Computed values

gaseous CoCl2(OH2) (name: aquadichlorocobalt) was studied in ωB97M-V//ωB97X-D3(BJ), where its E(cation//cation) − E(cation//neutral) equals -0.44 eV and its ΔE for relaxation of the anion from the neutral geometry to a weakly bound fragment complex equals -0.60 eV.

A C atom (bonded to O, and to Ir of the surface) of intact adsorbed CO on Ir(111) (clean surface) (adsorbate coverage of 0.98 per nm²) was studied in RPBE ΔSCF on r2SCAN+rVV10 geometries (remark: not checked against measurements), where its C 1s BE shift (after adding the work function of the surface without adsorbates, reference: C attached to O in CO vapor) equals -4.82 eV.

A substitutional Ti impurity at the Hf site complexed with a substitutional F impurity at the O site in monoclinic HfO₂ (lowest-energy configuration for each charge state) was studied in DD-r2SCAN (remark: not checked against measurements), where its lowest eigenvalue of the elastic dipole tensor in charge state +1, with the Fermi level at the VBM (positive for lattice expansion) equals -12.5 eV, its intermediate principal component of the defect elastic dipole in charge state +1, Fermi energy at the valence-band maximum, positive for a defect that expands the host equals -5.8 eV and its highest principal component of the elastic dipole tensor, P_max (charge state +1, Fermi level at the valence band maximum, positive for expansion of the host) equals -4.2 eV.

the gas-phase reaction SiCl(CH3)3 → SiCl(CH2)(CH3)2 + H was studied in ωB97M(2)//PBE0-D3(BJ) (remark: not checked against measurements), where its ΔH_rxn at 298 K equals 428.8 kJ mol⁻¹.

An O atom (neighbours Ga at 1.89 Å (which has 5 O), In at 2.16 Å (6 O), In at 2.26 Å (6 O), In at 2.33 Å (6 O)) in amorphous In-Ga-Zn oxide (In:Ga:Zn = 10:1:1) (defect-free, quenched sample 3) was studied in LAK ΔSCF on r2SCAN geometries (remark: not checked against measurements; a learned potential made the glass), where its O 1s core-level binding energy shift relative to the O average in the defect-free film equals 0.10 eV.

An O atom (in a molecule with no bond to the surface; bonded to H and C; donating an H bond to O) of intact adsorbed tBuCOOH on SiO₂ (amorphous, 4.1 surface OH per nm²) (adsorbate coverage of 0.69 per nm²) was studied in r2SCAN+rVV10 (remark: one small patch, and a learned potential made the glass; the surface is metastable, as it has a lower form), where its internuclear distance of the oxygen-hydrogen bond equals 0.98 Å, its internuclear distance of the oxygen-carbon bond equals 1.32 Å, its hydrogen-bond distance from the donated H to the O acceptor equals 1.83 Å and its perpendicular height above the outermost heavy atom of the adsorbate-free substrate equals -0.5 Å.

the gas-phase reaction CoCl2(tmeda) + SiH4 → CoHCl(tmeda) + SiH3Cl (tmeda: tetramethylethylenediamine) was studied in ωB97M(2)//PBE0-D3(BJ) (remark: not checked against measurements), where its heat of reaction at 298 K (ΔH, negative if exothermic) equals 94.9 kJ mol⁻¹.

A surface Mo atom (bonded to 10 Mo, and to C of the adsorbate; level with the adsorbate-free surface's top heavy atom; one of 4 alike) beside the adsorbed product of the step AlMe2* → AlMe* + Me* (earlier: AlMe3 monomer dissociates at its bond to Me) on Mo(110) (clean surface) (adsorbate coverage of 0.89 per nm²) was studied in r2SCAN ΔSCF on r2SCAN+rVV10 geometries (remark: its lab check passed, but had no case like this; the product may have lower forms), where its Mo 3d5/2 core-level binding energy relative to EF (calibrated against one experimental peak) equals 227.76 eV, its binding energy offset of the molybdenum 3d5/2 photoemission peak from the substrate's own peak equals -0.13 eV, its Mo 3d5/2 core-level shift excluding final-state screening, relative to the same line of the substrate equals -0.02 eV and its relaxation contribution to the Mo 3d5/2 chemical shift with respect to the substrate peak equals -0.11 eV.